Computed values

We ran r2SCAN on an extra O atom at an interstitial site in a stack of amorphous Ta₂O₅ between TiN(001) electrodes (located in the electrode at a distance of 2.2 Å from interface #1, areal concentration 8.6×10¹³ cm⁻²) (remark: one site in one model; the defect moves or rebonds away from this site; the oxide holds a little charge at the Fermi level; only its sign was checked against measurements) and found that its ΔSBH for electrons (positive = increase in effective work function) is -0.03 eV.

We ran HSE06 on interstitial H in a stack of orthorhombic Hf0.5Zr0.5O2 between W(001) electrodes with 6.0 more O per nm² (in the electrode's outer plane at interface 1, 7.5×10¹³ per cm²) (remark: one site in one model; only its sign was checked against measurements) and found that its ΔSBH for electrons (positive = increase in effective work function) is 0.02 eV.

We ran PBEsol on an O vacancy in a stack of amorphous HfO₂ sandwiched between TaN(001) electrodes (2.1 Å from the outermost electrode layer at interface 1, site with 3 Hf + 1 Ta nearest neighbours, areal density 8.0×10¹³ cm⁻²) (remark: one site in one model; only its sign was checked against measurements) and found that its ΔSBH for electrons (positive = increase in effective work function) is 0.06 eV.

We ran HSE06 on interstitial H in a stack of orthorhombic Hf0.5Zr0.5O2 between TiN(111) electrodes with 5.6 more O per nm² (2.5 angstrom from the electrode's outer atomic plane at interface no. 1, 6.3×10¹³ per square centimetre) (remark: one site in one model; run without spin; only its sign was checked against measurements) and found that its ΔSBH for electrons (positive = increase in effective work function) is 0.18 eV.